Computed values

r2SCAN gives V4GaC2 (Cmcm, #63) a V 3d partial density of states at the Fermi level per eV per V atom of 0.89, a Ga 4s partial density of states at the Fermi level per eV per Ga atom of 0.006, a Ga 4p partial density of states at the Fermi level per eV per Ga atom of 0.10 and a C 2p partial density of states at the Fermi level per eV per C atom of 0.050.
r2SCAN predicts that Sc7Pd2Te2 (Imm2, #44) has a Sc 3d partial density of states at the Fermi level per eV per Sc atom of 1.07, a Pd 4d partial density of states at the Fermi level per eV per Pd atom of 0.11, a Te 5s partial density of states at the Fermi level per eV per Te atom of 0.007 and a Te 5p partial density of states at the Fermi level per eV per Te atom of 0.037.